rutile GeO2, N atom occupying an O lattice site (N_O), 1E20 defects/cc, defect charge -1, free-carrier scattering off
functional: r2SCAN + T-matrix and Boltzmann transport
remark: this method missed its lab check on dopants that give free carriers; the defect's scattering is probably a little low
mean phonon scattering rate at 1.5 THz due solely to defect-induced IFC changes: 0.028 ns⁻¹
mean phonon scattering rate at 2 THz due solely to defect-induced IFC changes: 0.089 ns⁻¹
mean phonon scattering rate at 3 THz due solely to defect-induced IFC changes: 0.64 ns⁻¹
mean phonon scattering rate at 4 THz due solely to defect-induced IFC changes: 3.8 ns⁻¹
mean phonon scattering rate at 6 THz due solely to defect-induced IFC changes: 24 ns⁻¹
mean phonon scattering rate at 8 THz due solely to defect-induced IFC changes: 24 ns⁻¹

two-atom system of uncharged Sc and Mo in free space, lowest electronic state found, head-on collision, vs. center-of-mass energy
functional: scalar-relativistic LDA
remark: not checked against measurements
closest-approach distance at 1000 eV: 0.574 angstrom
closest-approach distance at 3000 eV: 0.3943 angstrom

wurtzite GaN, pair made of F in an interstitial position and an Al atom occupying a Ga lattice site (F_i–Al_Ga), charge -1, atom: N with 3 Ga at 1.91 to 2.01 Å, 1 Al at 1.96 Å and 1 F at 2.36 Å, 2.0 Å from the defect
functional: r²SCAN
ground-state partial charge on nitrogen from Bader analysis: -1.78 e
defect-induced change in the Bader charge on nitrogen: -0.17 e

distorted, bare (100) slab of cubic TaN, surface Ta atom (bonded to 5 N, and to C of the adsorbate; 0.5 Å below the adsorbate-free surface's top heavy atom) beside reacted acetic acid (split into C2H3O (on Ta) and OH (on Ta)), coverage 0.65 × 10¹⁴ cm⁻²
functional: RPBE ΔSCF on r2SCAN+rVV10 geometries
remark: its lab check passed, but had no case like this; the thin slab distorts; the surface is metastable, as it has a lower form; the slab is probably too thin, so it may be 0.4 eV off; its calibration, in a metal, may not carry over; other products may be lower
Ta 4f7/2 core-level binding energy relative to EF (calibrated against one experimental peak): 23.30 eV